Simulation summary

According to GGA-PBEsol, BaSr₃Si₄N₈ (No. 8) ((001) biaxial strain, ε = -1.5%) has an orientationally averaged effective hole mass (harmonic average) of 0.806 m_e, an E_strain of 4.856 meV per atom and a mean in-plane stress σ∥ (positive = tensile) of -3.672 GPa.

According to GLLB-SC, chalcostibite-type CuSbSe₂ ((001) biaxial strain, ε = +1.5%) has an orientationally averaged effective hole mass (harmonic average) of 1.490 m_e.